First-principles data

## underdense amorphous InGaZnO4 of density 5.53 g/cm³, O atom (bonded to 1 In, 1 Ga and 1 Zn; 2.69 Å from the defect) at an O vacancy holding one H (charge +1; as H on metal; the missing O was bonded to 2 In, 1 Ga and 1 Zn; nearest metals Ga at 1.7 Å, Zn at 2.0 Å, In at 2.6 Å, In at 2.9 Å and Ga at 3.2 Å)
HSE06 on r2SCAN geometries results
remark: such values missed their lab check; a learned potential made the glass
¹⁷O quadrupolar coupling constant C_Q: 5.78 MHz